Simulation summary

When tetragonal caesium tin iodide is calculated with r2SCAN+rVV10 with independent particles and HSE06's gap, where absorption reaches 1 per μm, the photon energy at which the absorption coefficient reaches 1 μm⁻¹ is 0.87 eV.
We ran r2SCAN with independent particles and HSE06's gap, where absorption reaches 1 per μm on Li3Cu2In5O10 (R-3m) (remark: by direct transitions alone, 2.71 eV above the indirect gap) and found that its photon energy at which the absorption coefficient reaches 1 μm⁻¹ is 4.54 eV.